PET-OMat-S (machine-learned potential) gives WTaN2 (P3m1) a ΔE_f of -0.42 eV per atom.